When the B11 AgTi(100) surface (8.7-Å-thick slab) is calculated with DFT-PBE, the mean NN distance is 2.776 Å, the separation of the film's two opposite outermost atomic planes is 7.376 Å and the minimum interatomic distance is 2.670 Å.